Within r2SCAN+rVV10, Ru(EtCp)2 adsorbed on fluorinated α-Al2O3(0001), with 15.3 bridging F per nm² (coverage 0.73 per nm², intact) is found to have a d_min(H_ads···F_surf), nonbonded of 2.37 Å.